Computed values

We ran optB86b-vdW on NbTa4Ti3C4 (space group P3m1) (remark: doubtful: it includes the strain energy of another functional's geometry) and found that its heat of formation is -0.7 eV atom⁻¹.